DFT results

## ScMnBi2O6 [P-1]
r²SCAN results
atomic volume: 12.6 Å3/atom